At the DFT (r2SCAN) level, Cu6ZnGa2 in C2/m, no. 12 shows a cell volume per atom of 12.3 A^3/atom.